First-principles data

* Ta2CoAs (space group Amm2, no. 38): DFT-r2SCAN As quadrupolar coupling magnitude 33.4 MHz, max. NQR freq. (As) 17.9 MHz
* Co2Zr3B2N3 (space group I4/mmm, no. 139): DFT-r2SCAN B quadrupolar coupling magnitude 0.277 MHz, max. NQR freq. (B) 0.138 MHz
* Sr2PbO4-type manganese(II) orthogermanate: r2SCAN+U Ge quadrupolar coupling magnitude 31.7 MHz, max. NQR freq. (Ge) 5.11 MHz
* La2Rh3ZnSi4 (space group P-4m2, no. 115): DFT-r2SCAN Zn quadrupolar coupling magnitude 4.34 MHz, max. NQR freq. (Zn) 1.30 MHz
* K3Sc3ZrTe8 (space group R-3m, no. 166): r2SCAN+rVV10 Sc quadrupolar coupling magnitude 3.26 MHz, max. NQR freq. (Sc) 0.660 MHz, principal component of the electric field gradient at the zirconium site -0.93 ×10²¹ V/m², quadrupole asymmetry parameter for zirconium 0.00, Zr quadrupolar coupling magnitude 3.94 MHz, max. NQR freq. (Zr) 1.18 MHz
* Ti2NiCu3 (space group Fddd): DFT-r2SCAN Ni quadrupolar coupling magnitude 3.40 MHz, max. NQR freq. (Ni) 1.76 MHz
* Zr2Co3Cu (space group P6_3/mmc, no. 194): DFT-r2SCAN Co quadrupolar coupling magnitude 15.8 MHz, max. NQR freq. (Co) 3.38 MHz, principal component of the electric field gradient at the copper site -3.98 ×10²¹ V/m², quadrupole asymmetry parameter for copper 0.00, Cu quadrupolar coupling magnitude 21.2 MHz, max. NQR freq. (Cu) 10.6 MHz
* ScMgAgSn (space group Pmmm, no. 47): DFT-r2SCAN Mg quadrupolar coupling magnitude 4.30 MHz, max. NQR freq. (Mg) 1.15 MHz, principal component of the electric field gradient at the silver site 3.45 ×10²¹ V/m², quadrupole asymmetry parameter for silver 0.25, principal component of the electric field gradient at the tin site 20.0 ×10²¹ V/m², quadrupole asymmetry parameter for tin 0.33
* Ca2NbN3 (space group Cmc2_1, no. 36): DFT-r2SCAN Nb quadrupolar coupling magnitude 92.6 MHz, max. NQR freq. (Nb) 15.4 MHz
* CaPt2Ge2 (space group C2/m, no. 12): DFT-r2SCAN Ge quadrupolar coupling magnitude 42.7 MHz, max. NQR freq. (Ge) 7.10 MHz
* BaSrPdGa (space group R3m, no. 160): r2SCAN+rVV10 Sr quadrupolar coupling magnitude 7.56 MHz, max. NQR freq. (Sr) 1.26 MHz, principal component of the electric field gradient at the palladium site 9.08 ×10²¹ V/m², quadrupole asymmetry parameter for palladium 0.00, Pd quadrupolar coupling magnitude 145 MHz, max. NQR freq. (Pd) 43.5 MHz
* Sc5Ga2Al (space group I4/mcm, no. 140): DFT-r2SCAN Al quadrupolar coupling magnitude 1.80 MHz, max. NQR freq. (Al) 0.539 MHz
* KCoPO4·H2O (space group Pc, no. 7): r2SCAN+U Co quadrupolar coupling magnitude 92.8 MHz, max. NQR freq. (Co) 18.9 MHz, principal component of the electric field gradient at the phosphorus site -2.71 ×10²¹ V/m², quadrupole asymmetry parameter for phosphorus 0.56
* HfMn6GaSn5 (space group P-6m2, no. 187): DFT-r2SCAN Mn quadrupolar coupling magnitude 32.8 MHz, max. NQR freq. (Mn) 9.32 MHz, principal component of the electric field gradient at the gallium site -7.35 ×10²¹ V/m², quadrupole asymmetry parameter for gallium 0.55, Ga quadrupolar coupling magnitude 30.4 MHz, max. NQR freq. (Ga) 16.0 MHz
* CaCoGe3 (space group I4mm, no. 107): DFT-r2SCAN Co quadrupolar coupling magnitude 4.13 MHz, max. NQR freq. (Co) 0.884 MHz
* Rb2Ca2US6 (space group C2/m, no. 12): r2SCAN+rVV10 Ca quadrupolar coupling magnitude 1.04 MHz, max. NQR freq. (Ca) 0.222 MHz, principal component of the electric field gradient at the uranium site 6.47 ×10²¹ V/m², quadrupole asymmetry parameter for uranium 0.05
* Sc2O2IBr (space group C2/m, no. 12): r2SCAN+rVV10 Br quadrupolar coupling magnitude 74.2 MHz, max. NQR freq. (Br) 38.1 MHz
* CsZnVCl6 (space group C2, no. 5): r2SCAN+U+rVV10 Zn quadrupolar coupling magnitude 3.19 MHz, max. NQR freq. (Zn) 0.953 MHz, principal component of the electric field gradient at the vanadium site 6.64 ×10²¹ V/m², quadrupole asymmetry parameter for vanadium 0.88, V quadrupolar coupling magnitude 8.34 MHz, max. NQR freq. (V) 1.64 MHz
* Ca3Zn2In (space group Cmmm, no. 65): DFT-r2SCAN In quadrupolar coupling magnitude 69.3 MHz, max. NQR freq. (In) 11.5 MHz
* LaGeSi (space group Immm, no. 71): DFT-r2SCAN Ge quadrupolar coupling magnitude 43.1 MHz, max. NQR freq. (Ge) 7.00 MHz, principal component of the electric field gradient at the silicon site -2.79 ×10²¹ V/m², quadrupole asymmetry parameter for silicon 0.76
* CaAg2Zn (space group Cmcm, no. 63): DFT-r2SCAN Zn quadrupolar coupling magnitude 8.23 MHz, max. NQR freq. (Zn) 2.29 MHz
* Cs2LiLaI6 (space group P-3m1): r2SCAN+rVV10 Li quadrupolar coupling magnitude 0.030 MHz, max. NQR freq. (Li) 0.015 MHz, principal component of the electric field gradient at the lanthanum site -3.29 ×10²¹ V/m², quadrupole asymmetry parameter for lanthanum 0.00, La quadrupolar coupling magnitude 16.4 MHz, max. NQR freq. (La) 3.51 MHz
* Na2Co(AsO4)(CO3) (space group P2_1/m, no. 11): r2SCAN+U As quadrupolar coupling magnitude 12.3 MHz, max. NQR freq. (As) 6.89 MHz
* Ba2SrTe3 (space group Immm, no. 71): r2SCAN+rVV10 Sr quadrupolar coupling magnitude 10.7 MHz, max. NQR freq. (Sr) 1.75 MHz